LaPtGe(1 1 0) (space group I4_1md), film thickness 6.0 Å
functional: PBEsol
γ_surf: 1.1 J m⁻²

BaCuCoAs2 (space group I-4m2), (100) surface, 6.2 Å film
functional: PBE
γ_surf: 0.7 J m⁻²